First-principles data

r2SCAN-L run on rhombohedral silicon monotelluride in R-3m, 2D sheet, 3 monolayers (remark: doubtful) finished: vacuum work function = 3.84 eV
vdW-DF2 run on TiTe₄, (110)-oriented film, ~14 Å thick, outermost Te replaced by S finished: calculated bandgap = 0.00 eV
DFT-PBEsol run on (100) tetragonal KAuTe₂ surface in P4/mbm, slab thickness = 12.1 Å finished: calculated bandgap = 0.87 eV
BLYP run on orthorhombic In₂GaN₃ in C222₁, neutral gallium vacancy defect (Vac(Ga)), 24-atom simulation cell finished: cell spin magnetic moment = 2.957 μB, highest spin magnetic moment among all atomic sites = 0.509 μB